Formula  Space group  Case  Theory  Remark  Result  expt.
RbKBr2F2  Cmcm  -  DFT-r2SCAN  doubtful  harmonic average of the effective mass of holes over crystal directions 1.953 mₑ  -
Zn4SSe2Te  P-4m2  -  DFT-PBEsol  -  harmonic average of the effective mass of holes over crystal directions 0.236 mₑ; modulus of rigidity (Hill average) 28.37 GPa; E_Hill 74.03 GPa; elastic modulus C11 110.2 GPa; elastic modulus C12 30.26 GPa  -
trigonal Cd1 Hg2 S6 Zn3  P3m1, #156  -  PBEsol+U  -  harmonic average of the effective mass of holes over crystal directions 0.225 mₑ  -
monoclinic Ca4 O5 Sr1  C2/m, #12  -  PBEsol+D3(BJ)  -  harmonic average of the effective mass of holes over crystal directions 0.820 mₑ  -
monoclinic Be1 Cl3 Cs1  C2/m, #12  -  DFT-r2SCAN  doubtful  harmonic average of the effective mass of holes over crystal directions 4.468 mₑ  -
monoclinic Cd1 Ge1 O4 Sn1 Zn1  Pm, #6  -  DFT (LDA)  -  harmonic average of the effective mass of holes over crystal directions 0.520 mₑ; modulus of rigidity (Hill average) 35.56 GPa; E_Hill 91.63 GPa; highest Γ-point phonon frequency of the simulation cell 608.4 cm-1; Hill-averaged Poisson ratio 0.288; longitudinal wave velocity of the polycrystalline aggregate 4.257 km s⁻¹  -
orthorhombic Bi1 Sb1 Te3  Pmn21, #31  -  r2SCAN+D4  -  harmonic average of the effective mass of holes over crystal directions 0.359 mₑ  Bi1 Sb1 Te3 (R-3m): hole mass 0.14 m_e (single crystal, cyclotron mass, field normal to sample surface, p-type metallic sample, Shubnikov-de Haas oscillations)
monoclinic Cd1 K2 S3 Se1 Sn1  Cm, #8  -  DFT-PBEsol  doubtful  harmonic average of the effective mass of holes over crystal directions 1.563 mₑ  -
monoclinic Br1 Cl3 K1 Rb1 Tl2  Pm, #6  -  DFT-r2SCAN  doubtful  harmonic average of the effective mass of holes over crystal directions 1.871 mₑ  -
orthorhombic Al2 Ga1 P1 Sb2  Imm2, #44  -  DFT-r2SCAN  -  harmonic average of the effective mass of holes over crystal directions 0.193 mₑ  -
rhombohedral Al1 F6 Rh1  R-3, #148  -  HLE17  doubtful  harmonic average of the effective mass of holes over crystal directions 6.449 mₑ  -
monoclinic Ag1 In1 O8 Se2  C2/m, #12  -  DFT-HSE06  doubtful  harmonic average of the effective mass of holes over crystal directions 3.490 mₑ  -
Co4As2P2SeS3  P1  -  TASK  doubtful  harmonic average of the effective mass of holes over crystal directions 0.477 mₑ  -
AcLaTl2Se2S2  P2/m  -  DFT-r2SCAN  -  harmonic average of the effective mass of holes over crystal directions 0.376 mₑ; highest Γ-point phonon frequency of the simulation cell 225.5 cm-1; energy of mixing ΔE_mix (reference states: AcLaTl2Se4 and AcLaTl2S4, both in space group P2/m) 3.385 meV per atom  -
trigonal Ca1 Cu2 Se2  P-3m1, #164  -  DFT (LDA)  -  harmonic average of the effective mass of holes over crystal directions 0.224 mₑ; elastic modulus C11 138.6 GPa; elastic modulus C12 58.45 GPa; elastic modulus C13 51.37 GPa; elastic modulus C33 133.2 GPa  -
LiYPtSn  F-43m  -  MS2  -  harmonic average of the effective mass of holes over crystal directions 0.256 mₑ  -
tetragonal Cu1 Ga3 P2 Se2  P-4m2, #115  -  HLE17  -  harmonic average of the effective mass of holes over crystal directions 0.383 mₑ  -
triclinic Al1 Ga1 O1 S3 Zn1  P1, #1  -  HISS  -  harmonic average of the effective mass of holes over crystal directions 1.071 mₑ; modulus of rigidity (Hill average) 35.44 GPa; E_Hill 90.37 GPa; highest Γ-point phonon frequency of the simulation cell 725.7 cm-1; energy of mixing ΔE_mix (reference states: ZnGaAlS4 and ZnGaAlO4, both in space group I-4) 44.80 meV per atom; Hill-averaged Poisson ratio 0.275  -
tetragonal B1 Mg3 N3  P4/mmm, #123  -  vdW-DF3-opt1  doubtful: the gap is so narrow that the bands may be inverted  harmonic average of the effective mass of holes over crystal directions 0.781 mₑ  -
rhombohedral Ba2 La4 O9 Sr1  R3, #146  -  DFT-r2SCAN  doubtful  harmonic average of the effective mass of holes over crystal directions 2.920 mₑ  -
monoclinic Mg2 Rb2 Sn1 Te4  C2/m, #12  -  MS1  -  harmonic average of the effective mass of holes over crystal directions 0.668 mₑ  -
rhombohedral Cl6 In1 K2 Sc1  R-3, #148  -  DFT (LDA)  doubtful  harmonic average of the effective mass of holes over crystal directions 0.906 mₑ  -
orthorhombic Ba2 F6 Pb1  Immm, #71  -  MS-B86bl  -  harmonic average of the effective mass of holes over crystal directions 3.323 mₑ  -
triclinic Br4 Cl1 I1 Lu2  P1, #1  -  TASK  doubtful  harmonic average of the effective mass of holes over crystal directions 2.179 mₑ  -
NaSeO4  P-1  -  DFT-r2SCAN  doubtful  harmonic average of the effective mass of holes over crystal directions 7.773 mₑ  -
orthorhombic Pb3 S1 Se2 Te1 Zn1  Amm2, #38  -  r2SCAN+rVV10+SOC  -  harmonic average of the effective mass of holes over crystal directions 0.211 mₑ  -
K2PtO2  Cmc21  -  DFT-r2SCAN  doubtful  harmonic average of the effective mass of holes over crystal directions 2.270 mₑ  -
tetragonal Al2 As1 In1 P2  I-4m2, #119  -  DFT-PBEsol  -  harmonic average of the effective mass of holes over crystal directions 0.245 mₑ; modulus of rigidity (Hill average) 38.80 GPa; E_Hill 99.31 GPa; elastic modulus C11 135.7 GPa; elastic modulus C12 33.17 GPa  -
orthorhombic Na4 S1 Se1  Pmmn, #59  (2+2) SL  r2SCAN+D3(BJ)  -  harmonic average of the effective mass of holes over crystal directions 1.538 mₑ  -
monoclinic Lu1 N3 W1  P21/m, #11  -  DFT (LDA)  -  harmonic average of the effective mass of holes over crystal directions 0.661 mₑ  -
rhombohedral Br6 K1 Na1 Sr2  R3, #146  -  DFT-PBEsol  -  harmonic average of the effective mass of holes over crystal directions 1.176 mₑ; modulus of rigidity (Hill average) 6.08 GPa; E_Hill 16.45 GPa; elastic modulus C11 27.14 GPa; elastic modulus C12 16.34 GPa  -
monoclinic Ag1 Ga1 O8 Se2  C2/m, #12  -  DFT-r2SCAN  doubtful  harmonic average of the effective mass of holes over crystal directions 4.356 mₑ  -